Calculated properties

clean (101) face of TiO2 in the anatase structure, O atom (in MoO2; bonded to Mo, and to Ti of the surface) of the adsorbed product of the step MoO2Cl* → MoO2* + Cl* (earlier: MoO2Cl2 dissociates at its bond to Cl), adsorption density 0.86 nm⁻²; r2SCAN+rVV10 (remark: the product may have lower forms); r(O-Mo): 1.80 Å; d(O–Ti_surf): 1.99 Å; height above the topmost non-hydrogen atom of the adsorbate-free surface: 1.2 Å
GaN(10-10) with coadsorbed NH2 and H, one on each first-layer Ga and N atom, respectively, O atom (in ClMoO2; bonded to Mo) of the adsorbed product of the step N-H* + MoO2Cl2 → N-MoO2Cl* + HCl, adsorption density 1.01 nm⁻²; r2SCAN+rVV10 (remark: the product may have lower forms); r(O-Mo): 1.69 Å; height above the topmost non-hydrogen atom of the adsorbate-free surface: 2.7 Å
AlN(0001), with NH2 on three in four of the top Al atoms and NH3 on the rest, O atom (bonded to Mo; accepting an H bond from N; one of 2 alike) of intact adsorbed MoO2Cl2, coverage 1.00 per nm²; r2SCAN+rVV10 (remark: the slab has an unscreened polarization field); r(O-Mo): 1.69 Å; r(H···A) as hydrogen-bond acceptor from N–H: 2.02 Å; height above the topmost non-hydrogen atom of the adsorbate-free surface: 2.2 Å
uncovered (110) face of tungsten, O atom (in Cl2MoO; bonded to Mo, and to W of the surface) of the adsorbed product of the step MoO2Cl2 → MoOCl2* + O*, adsorption density 0.88 nm⁻²; r2SCAN+rVV10 (remark: the product may have lower forms); r(O-Mo): 1.92 Å; d(O–W_surf): 1.92 Å; height above the topmost non-hydrogen atom of the adsorbate-free surface: 2.1 Å